DFT results

BaCaCdSb2 (space group Cmc21), (100) surface, 7.1 Å film by PET-OMat-S (machine-learned potential) -> surface energy σ 0.6 J/m^2
Br5InNa4 (space group I4/m), (100) face, 9.6 Å thin film by hybrid DFT (HSE06) -> surface energy σ 0.1 J/m^2
Ir2TaTi (space group P4/mmm), (110) face, 6.1 Å thin film by PET-OMat-S (machine-learned potential) -> surface energy σ 2.4 J/m^2
Al2InNP2 (space group I-4m2), (100) face, 9.4 Å thin film by DFT (PBEsol) -> surface energy σ 0.8 J/m^2
MgLaPd2Al (space group P4/nmm), (100) surface, 10.7 Å film by SevenNet-0 (machine-learned potential) -> surface energy σ 0.8 J/m^2
Mg4Pt3 (space group R-3m), (0001) face, 7.1 Å thin film by DFT (r2SCAN) -> surface energy σ 1.0 J/m^2
BaCaBiBr (space group R-3m), (10-11) surface, 13.5 Å film by HISS (remark: doubtful: it includes the strain energy of another functional's geometry) -> surface energy σ 0.5 J/m^2
Cs2HgK2Sb2 (space group R-3m), (11-20) face, 6.1 Å thin film by PET-OMAD-S (machine-learned potential) -> surface energy σ 0.2 J/m^2